First-principles data

compound & space group & theory & DOS near E$_F$ (about ±0.2 eV) [states/eV per atom] \\
\hline
ScB$_3$N$_4$ & Imm2 & LDA & 0.193 \\